Task: estimate the transition-state theory on rev-vdW-DF2//r2SCAN+rVV10 result for the etch step *AlCl2 + HCl(g) → *AlCl2-Cl + H (on 1 O) (HCl splitting its H-Cl bond; once the site has reacted with 2 HCl) on bare amorphous Al2O3 (at a site with one Al that starts bonded to O at 1.84, O at 1.87, O at 1.90, Cl at 2.12 and Cl at 2.39 Å, 1.11 nm² cell) (remark: not checked against measurements; a barrierless path may exist; a higher saddle may lie on the way; a lower path may exist; one patch of a glass that a learned potential made).
Answer: log10 of the rate of passage through the TS in s⁻¹ per free site from the gas-phase reactant at 1 Torr and 250 °C 3.1, log10 of the rate of passage through the TS in s⁻¹ per free site from the gas-phase reactant at 1 Torr and 600 °C 2.8, log base 10 of the per-second reaction rate constant of the adsorbed species at 25 °C 1.2, log base 10 of the per-second reaction rate constant of the adsorbed species at 250 °C 6.0 and log base 10 of the per-second reaction rate constant of the adsorbed species at 600 °C 8.5

Q: What does transition-state theory on r2SCAN+rVV10 give for the reaction B(C2H5)3(g) + H* → B(C2H5)2* + C2H6(g) (exchange with a surface group; the molecule's C atom bonds to the surface group's H atom, and the rest of the molecule stays on the surface) at a surface In atom on H-terminated InN(0001) (H on three top atoms in four, 1.30 nm² cell) (remark: not checked against measurements)?
A: The log10[k(400 °C)/s⁻¹], starting from the adsorbed state is 6.0, the log10[k(550 °C)/s⁻¹], starting from the adsorbed state is 7.3 and the log10[k(700 °C)/s⁻¹], starting from the adsorbed state is 8.2.

Task: estimate the transition-state theory on r2SCAN+rVV10 result for the etch step (*O)3SiF + CF2(g) → (*O)2SiF-CF2-*O (CF2 inserting into the Si-O back bond) on a-SiO2 with 4.1 surface OH sites per nm² (at a site with one Si that starts bonded to F at 1.58, O at 1.60, O at 1.61 and O at 1.63 Å, whose 1.60 Å bond breaks, 1.45 nm² cell) (remark: this method missed its lab check on barriers; one patch of a glass that a learned potential made; one site of one small amorphous model; the reference surface relaxed to a lower form; the surface is metastable, as it has a lower form).
Answer: log10 of the rate of passage through the TS in s⁻¹ per free site from the gas-phase reactant at 1 Torr and 25 °C -6.2, log10 of the rate of passage through the TS in s⁻¹ per free site from the gas-phase reactant at 1 Torr and 250 °C -3.3, log10 of the rate of passage through the TS in s⁻¹ per free site from the gas-phase reactant at 1 Torr and 600 °C -1.6, log base 10 of the per-second reaction rate constant of the adsorbed species at 25 °C 1.3 and log base 10 of the per-second reaction rate constant of the adsorbed species at 250 °C 5.4

Q: What does RPBE//rev-vdW-DF2 give for the reaction SiH2I2* → SiHI2* + H* on Si-terminated TaSi2(10-12) precovered with 6.5 I per nm² (1.53 nm² cell) (remark: not checked against measurements; the surface itself rearranges; an adsorbed state may be short-lived; it may split as it lands; the layer rearranges into a higher form than its reference, and a lower one may exist; the search may have missed a lower arrangement of the layer)?
A: The reaction energy for separately adsorbed reactants and products is 1.78 eV.

Q: What does HSE06 give for Ti on Hf's site next to a vacancy of O in HfSiO4 in I41/amd (charge -2, spin 1, about Cs symmetry, nucleus: O with 1 Si at 1.69 Å and 2 Hf at 2.14 to 2.22 Å, 3.97 Å from the atom with the most spin)?
A: The site-projected net spin of p character (PAW sphere) is -0.002 electrons.

Q: What does r2SCAN-D4//ωB97X-D3(BJ) give for the bimolecular gas-phase exchange Sn(CH3)Cl3 + Al(CH3)3 → Sn(CH3)2Cl2 + Al(CH3)2Cl (remark: not checked against measurements)?
A: The activation enthalpy ΔH‡ at 298 K for the singlet pathway from isolated reactants is -8.8 kJ mol⁻¹.

Task: estimate the DD-PBE0 on HSE06 geometries result for a C–Si defect pair (CN–SiN) in β-silicon nitride in P63/m (charge -1, spin 1/2, on the N site with 3 Si at a mean 1.73 Å and the N site with 3 Si at a mean 1.73 Å, about C1 symmetry, nucleus: Si with 3 N at 1.73 to 1.74 Å and 1 Si at 2.19 Å, 3.55 Å from the atom with the most spin) (remark: this charge is never the stable one; the isotropic part lacks core polarization).
Answer: isotropic ²⁹Si hyperfine parameter A_iso -67.5 MHz and b(²⁹Si) (A∥ = a + 2b) -3.12 MHz

Q: What does r2SCAN give for an In atom (bonded to 5 O and 1 H; to 6 O without the defect; 2.25 Å from the defect) at an O vacancy holding two H (charge 0; as two H on metals; the missing O was bonded to 4 In; nearest metals In at 2.1 Å, In at 2.2 Å, In at 2.5 Å, In at 2.5 Å and Ga at 3.6 Å) in amorphous 3:1:2 indium-gallium-zinc oxide (remark: such values missed their lab check, which had only other elements; a learned potential made the glass; the sign means little, as η is near 1)?
A: The ¹¹⁵In quadrupole coupling C_Q (eQV_zz/h) is -158 MHz and the EFG asymmetry parameter η is 0.91.

Task: estimate the HISS result for oxygen vacancy near the a-Al2O3/a-SiO2 interface (1.7 Å into the amorphous SiO2 from interface 1) (remark: one site in one model; the same calculation in HSE06 missed its lab check).
Answer: thermodynamic charge-state transition energy (+2/0) measured from the valence band top of amorphous Al2O3 3.37 eV

Task: estimate the HSE06 result for In on Ga's site next to interstitial O in beta-Ga2O3 in C2/m (in its lowest form at each charge) (remark: the pair may not be bound; not checked against measurements).
Answer: (+/0) CTL above the VBM 1.47 eV, rate of change with pressure of E_T − E_V for the (+1/0) level -6 meV/GPa and pressure coefficient of E_C − ε(+1/0) 52 meV/GPa

Task: estimate the LAK on r2SCAN geometries result for an In atom (bonded to 5 O; 3.18 Å from the defect) at interstitial H (charge -1; as H on metal; nearest metals Ga at 1.7 Å, In at 1.9 Å, Ga at 3.0 Å, In at 3.2 Å and In at 3.4 Å) in amorphous indium-gallium oxide (2:1 In:Ga) (remark: such values missed their lab check, which had only other elements; a learned potential made the glass; the structure isn't a minimum in HSE06; usually not the lowest form at this charge).
Answer: ¹¹⁵In quadrupole coupling C_Q (eQV_zz/h) -255 MHz

Task: estimate the LAK ΔSCF on r2SCAN geometries result for an O atom (of a hydroxyl; neighbours Zn at 2.03 Å (which has 5 O), Zn at 2.05 Å (4 O), In at 2.26 Å (6 O); H at 0.969 Å; 0.97 Å from the defect) at interstitial H (charge +1; as a hydroxyl; nearest metals Zn at 2.4 Å, Zn at 2.4 Å, Zn at 2.5 Å, Zn at 2.6 Å and In at 2.8 Å) in amorphous indium-zinc oxide (1:2 In:Zn) (remark: a learned potential made the glass; without the cell's charged background, about 0.2 eV higher per unit of positive charge).
Answer: ΔE_B(O 1s) with respect to the pristine-film O average 2.13 eV